P-3m1 hexagonal La2O3 (0001) film, free-standing, 4 cation layers, 2 Cl for each of 1 O removed from each face per 53 Å² cell, 2×2, Miller indices referred to a 3.9 × 3.9 × 6.1 Å cell by r²SCAN+rVV10 (remark: not checked against measurements; the film left that phase as it relaxed, and what it became depends on the search) → excess normal force per unit width per face along the 7.86 Å cell edge (positive in tension) -2.75 N/m, excess in-plane normal force per unit width per face perpendicular to the 7.86 Å cell edge (positive in tension) -0.89 N/m, absolute excess shear stress per surface along the 7.86 Å lattice vector 1.61 N/m